| Crystal | Case | Theory | Remark | Result |
|---|---|---|---|---|
| loss of one F atom from adsorbed AlHF to the Al/Ru-terminated RuAl(110) surface, leaving AlH* and F* | - | RPBE//rev-vdW-DF2 | the top lies below the separated reactants or products | activation barrier relative to the adsorbed reactant 1.59 eV |
| dissociation of adsorbed RhCl(PF3)2 into adsorbed Rh(PF3)2 and Cl on O-precovered Rh(111) (5.1 O atoms per nm²) | supercell area of 1.57 nm² | r2SCAN+rVV10//rev-vdW-DF2 | the same calculation in rev-vdW-DF2 missed its lab check on clean surfaces' barriers; the barrier may be too high, as the path starts above the reactants' lowest state; the slab's lower magnetic state isn't used | activation barrier relative to the adsorbed reactant 0.46 eV; apparent activation barrier, referenced to the gas-phase reactant -2.63 eV; TS energy shift, covered minus clean surface, gas-referenced 1.03 eV |
| the reaction Cu(P(CH3)3)(Cp)* → Cu(cyclo[CCHCHCHCH])(P(CH3)3)* + H* on Al-terminated θ-CuAl2(001) precovered with 2.7 CH3CH(CH2)CH3 per nm² | 1.83 nm² cell | optB88-vdW//rev-vdW-DF2 | the same calculation in rev-vdW-DF2 missed its lab check on clean surfaces' barriers; the surface itself rearranges; a bond is so stretched that an adsorbate may be little more than its pieces; the layer rearranges into a higher form than its reference, and a lower one may exist; the barrier may be far too high, as the path may not begin at the reactant's lowest pose; the search may have missed a lower arrangement of the layer | activation barrier relative to the adsorbed reactant 0.91 eV |
| the reaction CH2CHCH* → C2H2* + CH2* on Al-terminated NiAl(100) | - | optB88-vdW//rev-vdW-DF2 | the same calculation in rev-vdW-DF2 missed its lab check | activation barrier relative to the adsorbed reactant 1.23 eV |
| the reaction Al(CH3)2ClI* → Al(CH3)2Cl* + I* on Al-terminated D023-ZrAl3(110) | - | r2SCAN+rVV10//rev-vdW-DF2 | the same calculation in rev-vdW-DF2 missed its lab check; the saddle is mainly another motion than the bond's breaking | activation barrier relative to the adsorbed reactant 0.43 eV |
| dissociation of adsorbed CH3CH2OH into adsorbed CH3CH2O and H on C6H6-precovered Mo(110) (1.7 C6H6 per nm²) | supercell area of 1.75 nm² | optB88-vdW//rev-vdW-DF2 | the same calculation in rev-vdW-DF2 missed its lab check on clean surfaces' barriers | activation barrier relative to the adsorbed reactant 0.14 eV; transition-state energy relative to the separately adsorbed products 1.82 eV |
| reaction Si2Cl6* → 2 SiCl3* on Si-terminated tetragonal MoSi2(112) precovered with 3.2 PF3 per nm² | supercell area of 1.24 nm² | rev-vdW-DF2 | this method missed its lab check on clean surfaces' barriers; an adsorbed state may be short-lived; a lower path may have been missed; only an estimate, as no saddle converged | activation barrier relative to the adsorbed reactant 0.51 eV |
| reaction Ni(Me-amd)2* → Ni(CH3NC(CH3)NCH2)(Me-amd)* + H* on Ni/Si-terminated NiSi(010) (axes b < a < c) | Me-amd: N,N'-dimethylacetamidinate | RPBE//rev-vdW-DF2 | the surface itself rearranges; the barrier may be too low, as DFT didn't follow the whole path; may include a sideways shift of the top layer, which this method favours | activation barrier relative to the adsorbed reactant 1.11 eV |
| SiI* → I* + Si* on the Si-terminated (110) surface of Mo5Si3 | - | rev-vdW-DF2 | this method missed its lab check; an earlier saddle may be higher | activation barrier relative to the adsorbed reactant 0.05 eV |
| Co(CO)3(NO)_ad → Co(CO)2(NO)_ad + CO_ad on H-precovered CoSi2(111) (Si-term., 8.1 H_ad/nm²) | supercell area of 1.12 nm² | RPBE//rev-vdW-DF2 | the layer rearranges into a lower form than its reference; counts from the reactant's rearranged layer; the top may be too high, as its layer is in a higher form than the reactant's; the reactant is unbound in this method, so this means little | activation barrier relative to the adsorbed reactant 1.20 eV |
| reaction NiCp(NO)* → Ni(cyclo[CCHCHCHCH])(NO)* + H* on Ni-terminated δ-Ni2Si(100) (axes b < a < c) precovered with 2.9 N(CH3)2 per nm² | supercell area of 1.05 nm² | rev-vdW-DF2 | this method missed its lab check on clean surfaces' barriers; the layer rearranges into a higher form than its reference, and a lower one may exist; an adsorbate's ring lies on the surface, and has nearly left its metal; the surface itself rearranges | activation barrier relative to the adsorbed reactant 1.11 eV |
| cyclo[CH(SiI2)CHCHCHCH]* → cyclo[CH(SiI)CHCHCHCH]* + I* on the Si-terminated C49-TiSi2(021) surface (a < c < b setting) | - | RPBE//rev-vdW-DF2 | the top lies below the separated reactants or products | activation barrier relative to the adsorbed reactant -0.09 eV |
| Hhfac(ads) → hfac(ads) + H(ads) on Ir(100) | Hhfac: hexafluoroacetylacetone (enol), hfac: hexafluoroacetylacetonate | r2SCAN+rVV10//rev-vdW-DF2 | the same calculation in rev-vdW-DF2 missed its lab check | activation barrier relative to the adsorbed reactant 0.89 eV; apparent activation barrier, referenced to the gas-phase reactant -2.17 eV |
| the reaction HCOOH* → CHOH* + O* on Ru(0001) precovered with 5.9 O per nm² | 1.02 nm² cell | r2SCAN+rVV10//rev-vdW-DF2 | the same calculation in rev-vdW-DF2 missed its lab check on clean surfaces' barriers; the barrier may be too high, as the path starts above the reactants' lowest state | activation barrier relative to the adsorbed reactant 1.23 eV; transition-state energy relative to the separately adsorbed products 1.04 eV; TS energy shift, covered minus clean surface, gas-referenced 0.49 eV |
| elementary step Si2Cl6* → SiCl2SiCl3* + Cl* on CoSi(100) (Co/Si termination) precovered with 1.9 ethylcyclopentadienyl (EtCp) per nm² | supercell area of 1.56 nm² | optB88-vdW//rev-vdW-DF2 | the same calculation in rev-vdW-DF2 missed its lab check on clean surfaces' barriers | activation barrier relative to the adsorbed reactant 0.05 eV; apparent activation barrier, referenced to the gas-phase reactant -1.63 eV |
| reaction Hf(NH2)Cp2Cl* → Hf(HCl)Cp2(NH)* on Hf/N-terminated HfN(100) | - | rev-vdW-DF2 | this method missed its lab check; the barrier may be far too high, as the path may not begin at the reactant's lowest pose; the path's real top is probably higher; probably too high; only an estimate, as no saddle converged; a reactant or product has no intact minimum | activation barrier relative to the adsorbed reactant 4.05 eV |